* Gd2Mn2O7 [Fd-3m]: HSE06, on the structure from r2SCAN electronic permittivity in HSE06 6.34
* L12 Mg3In(221) slab: r2SCAN surface energy 0.7 J/m²
* CsSnH3(10-10) slab [R3m, #160]: r2SCAN+rVV10 surface energy 0.1 J/m²
* Be2Ga2O5 [Ima2, #46]: r2SCAN net moment 0.0 μB per atom